| Compound | Symmetry | System | Theory | Remark | Result |
|---|---|---|---|---|---|
| vacant O site with 2 N occupying 2 adjacent O sites, near the amorphous HfO2/amorphous SiO2 interface | - | 1.2 Å into the a-HfO2 from interface 1 | HISS | one site in one model; a metastable level in HSE06; involves a charge at which two N have bonded as N2 or its anion; a nearby site is lower; a lower state of another sort isn't counted; the defect moves or rebonds away from this site; includes a wider rearrangement of the stack; an unsure charge correction; the same calculation in HSE06 missed its lab check | trap energy ET − EV for the +4/+3 transition, with respect to the a-HfO2 valence band 3.19 eV |
| the reaction Al(CH3CH(CH2)CH3)(EtCp)* → Al(CH3CH(CH2)CH3)* + (EtCp)* on Al-terminated NiAl(100) | - | - | r2SCAN+rVV10//rev-vdW-DF2 | this method puts whole depositions too far uphill; an adsorbate's ring lies on the surface, and has nearly left its metal | ΔE_rxn (species adsorbed separately) -1.28 eV |
| single oxygen vacancy near the interface between (100)-oriented orthorhombic Hf0.5Zr0.5O2 and the amorphous Al2O3 beneath it | - | site in the amorphous Al2O3 film, 0.7 Å off interface 1, bonds to 2 aluminum and 1 hafnium | hybrid DFT (HSE06) | one site in one model; a lower structure may be missing; this method missed its lab check | (+2/+1) charge transition level above the VBM of orthorhombic Hf0.5Zr0.5O2 4.42 eV; (+2/+1) charge transition level relative to the o-Hf0.5Zr0.5O2 CBM, measured downward 1.15 eV; trap energy ET − EV for the +2/+1 transition, with respect to the a-Al2O3 valence band 4.06 eV; energy from the +2/+1 transition level up to the amorphous Al2O3 CBM 1.38 eV |
| amorphous In-Ga-Zn oxide (In:Ga:Zn = 3:2:1) | - | O atom (bonded to 3 In and 1 Ga; 3.41 Å from the defect) at an O vacancy holding one H (charge +1; as H on metal; the missing O was bonded to 3 In; nearest metals In at 2.0 Å, In at 2.5 Å, In at 3.2 Å, In at 3.3 Å and Ga at 3.5 Å) | LAK on r2SCAN geometries | such values missed their lab check; a learned potential made the glass; the sign means little, as η is near 1 | C_Q (e²qQ/h) of ¹⁷O 2.74 MHz |
| individual Zr atom on the (111) surface of Pt | - | - | r2SCAN+rVV10 | this method missed its lab check on barriers; the program warned about an electronic state | adatom migration barrier for hopping in the most favorable direction 0.189 eV |
| hydroxylated hexagonal La2O3(0001), with 10.0 OH per nm² | - | C atom (in C2H5Zn; bonded to 3 H and C) of the adsorbed product of the step O-H* + ZnEt2 → O-ZnEt* + C2H6, coverage 0.83 per nm² | r2SCAN+rVV10 | one of several forms of this termination; the surface is metastable, as it has a lower form; the product may have lower forms | bond distance R(C–H) 1.10 Å; d(C–C) 1.54 Å; height along the surface normal, measured from the adsorbate-free slab's topmost heavy atom 2.9 Å |
| wurtzite AlN | - | yttrium-vacancy pair (YAl–VAl), charge -1, spin 1, about Cs symmetry, nucleus: Y with 5 N at 2.10 to 2.59 Å, part of the defect, 4.19 Å from the atom with the most spin | PBEsol on HSE06 geometries | - | spin density integrated over the atom's Voronoi cell 0.015 electrons |
| H2 adsorbed on Al-terminated RuAl(100) with 14.9 × 10¹⁴ atoms/cm² of predeposited Al | - | periodic surface cell of 1.07 square nanometres | RPBE//rev-vdW-DF2 | the same calculation in rev-vdW-DF2 missed its lab check on clean surfaces; the layer is metastable | ΔE_ads (negative for stable adsorption) 0.01 eV; change in adsorbate binding energy from the clean surface (positive = weakened, negative = strengthened) 0.01 eV |
| aqueous Si-Si bond oxidation with H2O2 as the oxidant in the SiF3-Si(GeH3)3 cluster used to model SiGe | - | stepwise oxidation mechanism, 3 additional explicit waters, etchant concentration 1 mol/L | ωB97M-V/SMD//B3LYP-D4 | this method missed its lab check; the change with temperature is unreliable | largest free energy barrier at 80 °C measured from the reactants or any preceding minimum 79.4 kJ mol⁻¹; base-10 logarithm of the per-bond Eyring rate in s⁻¹ at 80 °C and an etchant concentration of 1 mol L⁻¹ 1.1 |
| Mn on W's site beside O on Se's site in free-standing monolayer 2H-WSe2 | - | - | dielectric-dependent range-separated hybrid r2SCAN | - | stable charge state at midgap Fermi level 0.00 e; q_max (stable charge states) 1 e; most negative stable charge state -1 e |
| ruthenium substituted for scandium at the symmetrical Σ11 (113)[1-10] tilt boundary in Al3Sc with the L1_2 structure | - | replacing Sc at the most compressed boundary site, coverage of one solute atom per 1.11 nm² | DFT (r2SCAN) | not checked against measurements | segregation energy from substitutional solution in the Al3Sc bulk (negative when the solute is bound) -0.10 eV |
| MoSi2 | I4/mmm | free-standing 1.17 nm thick (001) film, 9 atomic layers, both faces Si-terminated and cut 1.29 Å above the next Mo layer, with 9.7 N atoms/nm² adsorbed in an ordered layer on the top face | PBEsol on rescaled r2SCAN geometries | this method missed its lab check on elements' work functions | WF (avg. of top and bottom faces) 4.59 eV |
| gallium zinc oxide (amorphous, 1 Ga per 1 Zn) | - | Zn atom (bonded to 4 O at 1.90 to 2.01 Å), defect-free, melt-quenched sample 7 | LAK on r2SCAN geometries | such values missed their lab check; a learned potential made the glass | ⁶⁷Zn quadrupolar coupling constant C_Q 22.4 MHz |
| gallium zinc oxide (amorphous, 1 Ga per 2 Zn) | - | O atom (bonded to 1 Ga and 3 Zn; 3.44 Å from the defect) at interstitial H (charge -1; as a hydroxyl; nearest metals Zn at 2.2 Å, Zn at 2.4 Å, Zn at 2.4 Å, Zn at 2.5 Å and Zn at 2.6 Å) | DFT (r2SCAN) | such values missed their lab check; a learned potential made the glass; metals trap two of the electrons, and in HSE06 such forms are almost never as stable as charge +1; includes a lasting rearrangement of the glass | C_Q (e²qQ/h) of ¹⁷O 3.07 MHz; asymmetry parameter of the nuclear quadrupole interaction 0.77 |
| extra O atom at an interstitial site near the amorphous Al2O3/amorphous InGaZn4O7 interface | - | 4.4 Å into the amorphous Al2O3 from interface 1, bonded to 3 Al at charge +2, bonded to 4 Al at charge -2, Fermi level at the VBM of amorphous InGaZn4O7, against O2 molecules | DFT (r2SCAN) | one site in one model; not checked against measurements | formation energy (q = -2) 1.94 eV |
| ordered Mg0.125Zn0.875Se | F-43m | germanium-for-selenium substitution (GeSe), site 16e of an ordered alloy, 4 Zn neighbours, ⟨d⟩ = 2.47 Å | DFT (r2SCAN) | the spin is unsure | number of unpaired electrons in the +4 charge state 0.0; number of unpaired electrons in the 0 charge state 2; number of unpaired electrons in the -1 charge state 1; number of unpaired electrons in the -2 charge state 0.0; Ge site-projected magnetic moment inside the PAW augmentation sphere, defect charge 0 0.49 μB |
| the reaction TiCp2* → Ti(Cp)* + (Cp)* on Si-terminated TiSi(210) (axes b < c < a) | - | - | rev-vdW-DF2 | this method puts whole depositions too far uphill; the surface itself rearranges | ΔE_rxn (species adsorbed separately) -0.19 eV |
| a regular Si-O bond near the interface of nitrided SiO2 on Si(001) | - | 0.9 Å into the amorphous SiO2 from interface 1, total charge 0, reaction: among the atoms of Si-O + HF, a step that breaks F-H and forms Si-F and O-H | HISS + transition-state theory with a kT/h prefactor | one path at one site in one model; a more direct path may be much lower; not checked against measurements | log10(kf/s⁻¹) with zero-point energy correction at 125 °C -9.2; log10(kf/s⁻¹) with zero-point energy correction at 400 °C 0.1; common logarithm of the zero-point-corrected back-reaction rate in s⁻¹ at 125 °C 5.1; common logarithm of the zero-point-corrected back-reaction rate in s⁻¹ at 400 °C 8.5 |
| silicon (100) surface in the 2×1 reconstruction with one chlorine atom at each end of every dimer | - | etch step (*Ge)2(*GeCl)SiCl + Cl2(g) → (*Ge)(*GeCl)SiCl2 + *GeCl (Cl2 breaking the Si-Ge back bond; Ge in place of three of the site's Si neighbours), lateral cell size: 1.18 nm² | r2SCAN+rVV10 | its k-points omit Γ, so the gap may be too wide | E_HOMO (slab, before reaction, vs. vacuum) -6.22 eV; slab LUMO energy vs. vacuum before the reaction step -4.70 eV; vacuum-referenced energy of the slab's highest occupied state after reaction and desorption of any volatile product -6.26 eV; slab LUMO energy vs. vacuum after reaction, with any gas-phase product removed -4.68 eV |
| gallium zinc oxide (amorphous, 5 Ga per 1 Zn) | - | O atom (bonded to 2 Ga and 1 Zn at 1.82 to 2.08 Å), defect-free, melt-quenched sample 7 | r2SCAN with semicore states | such values missed their lab check; a learned potential made the glass | C_Q (e²qQ/h) of ¹⁷O 5.96 MHz |
| aqueous-phase [Mn(H3SiO4)(OH)(H2O)4] | - | octahedral, sextet, ligand bound by 1 O, protonated at O ×3; ligand, in any protonation state: silicate | ωB97M-V/SMD//B3LYP-D4 with no outer waters | - | orbital energy of the HOMO -8.412 eV; E(LUMO) (may correspond to a diffuse state) 0.463 eV; solvation energy from a continuum solvent model -250.1 kJ mol⁻¹; total dipole moment 17.77 D |
| pristine Cu2O(111) | - | S atom (bonded to H and C, and to Cu of the surface) of intact adsorbed EtSH, surface coverage 0.81 nm⁻² | r2SCAN on r2SCAN+rVV10 geometries | another termination may be more stable; the surface is metastable, as it has a lower form; less sure, as electrons probably drifted into a level that the hole pulls down | Bader charge on S in the core-hole state, including the charge of the hole -0.11 e; adsorbate's uptake of Bader electrons in response to core ionisation (overstates the charge transfer) 0.41 |
| reaction AlH3(N(CH3)3)* → AlH2(N(CH3)3)* + H* on Al-terminated Al3Ti(110) precovered with 3.6 CH3CH(CH3)O per nm² | - | periodic surface cell of 1.4 square nanometres | RPBE//rev-vdW-DF2 | the layer rearranges into a higher form than its reference, and a lower one may exist; the top lies below the separated reactants or products | transition-state level on the energy profile, with the gas-phase reactant as zero 1.11 eV; transition-state energy relative to that on the clean surface, both referenced to the gas phase 1.58 eV |
| gallium zinc oxide (amorphous, 2 Ga per 1 Zn) | - | O atom (bonded to 2 Ga and 1 Zn; 3.55 Å from the defect) at interstitial H (charge -1; as H on metal; nearest metals Ga at 1.6 Å, Ga at 2.5 Å, Zn at 2.6 Å, Ga at 2.9 Å and Ga at 3.1 Å) | HSE06 on r2SCAN geometries | such values missed their lab check; a learned potential made the glass; usually not the lowest form at this charge; the sign means little, as η is near 1 | C_Q (e²qQ/h) of ¹⁷O 4.57 MHz |
| Sb2Te3 | - | recoiling Te atom, tetradymite structure, bonded to 3 Sb, 140-atom cell at 0 K, at r2SCAN+rVV10's lattice, kicked along [-0.48 1 -0.52 -0.01], 46° from pointing at a bonded neighbour, on a line that passes 0.2 Å from the Te atom 4.3 Å ahead | r2SCAN molecular dynamics | - | maximum PKA displacement at a recoil energy of 6.91 eV 2.55 Å; maximum PKA displacement at a recoil energy of 8.29 eV 3.27 Å; maximum PKA displacement at a recoil energy of 9.95 eV 3.73 Å; maximum PKA displacement at a recoil energy of 11.9 eV 4.05 Å; maximum PKA displacement at a recoil energy of 13.1 eV 4.22 Å; maximum PKA displacement at a recoil energy of 14.3 eV 4.38 Å |
| aniline adsorbed on TiN(111), with a full layer of F in the places of the next N | - | intact molecule, surface coverage 1.08 nm^-2 | vdW-DF2 | not checked against measurements; an idealized termination | binding energy to the surface (negative if bound) -0.50 eV |
| AuAl2 | Fm-3m | antimony diffusing by the vacancy mechanism, Al-site substitutional–vacancy pair, vacancy also on the Al site | PBEsol on r2SCAN geometries | the same calculation in r2SCAN missed its lab check | diffusion activation energy at constant vacancy concentration 0.54 eV |
| the reaction Si2Cl6* → SiCl2SiCl3* + Cl* on Si-terminated Mo3Si(110) precovered with 5.2 I per nm² | - | 1.35 nm² cell | RPBE//rev-vdW-DF2 | a lower path may have been missed; only an estimate, as no saddle converged | transition-state level on the energy profile, with the gas-phase reactant as zero 2.18 eV |
| bare amorphous Al2O3 | - | etch step CH2F2(g) → CH2F (on 1 Al and 1 O) + F (on 1 Al) (CH2F2 breaking its C-F bond), 1.11 nm² cell | HSE06-D3(BJ)//r2SCAN+rVV10 | one patch of a glass that a learned potential made | calculated electronic band gap of the thin slab prior to the step, with surface states included 5.36 eV; E_HOMO (slab, before reaction, vs. vacuum) -8.05 eV; slab LUMO energy vs. vacuum before the reaction step -2.69 eV; calculated electronic gap of the thin slab model at the TS geometry, counting surface states 3.60 eV; calculated post-reaction thin-slab bandgap (products adsorbed, surface states included) 5.49 eV |
| antipolar o-Hf0.5Zr0.5O2 (Pbca) with uncompensated V_O on 3.12% of O sites | - | coherent with the (111) plane of the polar phase at 0% biaxial strain, in its own most stable orientation, one SQS supercell (Hf16Zr16O62) | r2SCAN+rVV10 | not checked against measurements | calculated band gap (counting any defect levels) 1.79 eV |
| Ir(111) (clean) | - | band of the symmetric C-H stretch of CH2 bonded to two C (2 modes per cell) at the reacting site after the step Ru(EtCp)2 → C14H17Ru* + H* (Ru(EtCp)2 dissociates at a C-H bond of an ethyl's CH3), slab model with a cell area of 1.0 nm² | DFT (PBEsol) | the product may have lower forms | mean length of the bonds involved in the stretch 1.109 Å |
| non-crystalline SiO2 with 4.1 F atoms per square nanometre | - | ligand transfer F* + SiCl3(CH3) → Cl* + SiFCl2(CH3), which hands Cl to a top Si atom (originally bonded to 3 O and 1 F), in-plane supercell area: 1.45 nm2 | transition-state theory on rev-vdW-DF2//r2SCAN+rVV10 | r2SCAN+rVV10 missed its lab check on barriers; one patch of a glass that a learned potential made; the surface is metastable, as it has a lower form | base-10 logarithm of the forward rate per unoccupied site in s⁻¹, from the gas at 1 Torr, 150 °C -17.6; base-10 logarithm of the forward rate per unoccupied site in s⁻¹, from the gas at 1 Torr, 250 °C -14.2; base-10 logarithm of the forward rate per unoccupied site in s⁻¹, from the gas at 1 Torr, 350 °C -11.8; log10 of the rate constant (s⁻¹) from the adsorbed state at 150 °C -10.6; log10 of the rate constant (s⁻¹) from the adsorbed state at 250 °C -6.4; log10 of the rate constant (s⁻¹) from the adsorbed state at 350 °C -3.5 |